Task: estimate the HSE result for Co2Pd2Mn (I4mm).
Answer: calculated bandgap energy 0.00 eV

Q: What does LDA+SOC give for VMn2Ge (P4/mmm, no. 123) ((100)-plane biaxial strain: +1.2%)?
A: The N(E) within ~0.2 eV of EF is 0.894 states/eV per atom, the highest spin magnetic moment among all atomic sites is 0.550 μB and the largest magnitude of the atomic orbital moment μL is 0.010 μB.